trigonal Hf4SnS9Se (P3m1), at 8 GPa; HSE06+D3; me* 0.47 m₀
Ba4Sb2S (I4/mmm); HSE06; me* 0.30 m₀